Task: estimate the r²SCAN result for Li₃CrO₄Cl [P4/nmm, No. 129].
Answer: dNN(Cr–O) 1.64 Å, dNN(Li–O) 2.06 Å and dNN(Li–Cl) 2.30 Å

Q: What does r²SCAN give for CrPd₁₂Au₃ [P4/mmm, No. 123]?
A: The dNN(Cr–Pd) is 2.72 Å, the closest Pd–Pd contact distance is 2.72 Å and the dNN(Pd–Au) is 2.79 Å.

Task: estimate the r²SCAN result for RbKUO₄ [I4mm, No. 107].
Answer: dNN(U–O) 1.92 Å, dNN(Rb–O) 2.78 Å and dNN(K–O) 2.85 Å

Q: What does r²SCAN give for Ni₂Zn [Pnma, No. 62]?
A: The dNN(Ni–Zn) is 2.46 Å and the closest Ni–Ni contact distance is 2.47 Å.

Q: What does r²SCAN give for LaAgGa₃ [I4mm, No. 107]?
A: The dNN(Ag–Ga) is 2.53 Å and the dNN(La–Ga) is 3.26 Å.

Q: What does r²SCAN give for MoPdAu [I4mm, No. 107]?
A: The dNN(Mo–Pd) is 2.72 Å and the closest Au–Au contact distance is 2.79 Å.

Task: estimate the r²SCAN result for W₄Al₁₇ [C2/c, No. 15].
Answer: closest Al–Al contact distance 2.57 Å and dNN(W–Al) 2.63 Å

Task: estimate the r²SCAN result for Zr2TiNi3PdAs4 [Pm].
Answer: dNN(Ni–As) 2.35 Å, dNN(Pd–As) 2.51 Å, dNN(Ti–As) 2.51 Å and dNN(Zr–As) 2.73 Å

Task: estimate the r²SCAN result for HoGa [Cmcm, No. 63].
Answer: closest Ga–Ga contact distance 2.58 Å and dNN(Ho–Ga) 3.02 Å

Task: estimate the r2SCAN+rVV10 result for C₁₄H₂₁BrO₃ [P2₁, No. 4].
Answer: dNN(H–O) 0.97 Å, dNN(C–H) 1.09 Å, dNN(C–O) 1.41 Å, closest C–C contact distance 1.52 Å and dNN(C–Br) 2.01 Å

Q: What does r2SCAN+rVV10 give for C₁₄H₁₈F₆N₂O₂ [P-1, No. 2]?
A: The dNN(C–H) is 1.09 Å, the dNN(C–O) is 1.22 Å, the dNN(C–F) is 1.33 Å and the dNN(C–N) is 1.34 Å.

Q: What does r²SCAN give for Hf₄CoCuP₂ [Pm, No. 6]?
A: The dNN(Co–P) is 2.31 Å, the dNN(Cu–P) is 2.32 Å, the dNN(Hf–Co) is 2.60 Å and the dNN(Hf–P) is 2.64 Å.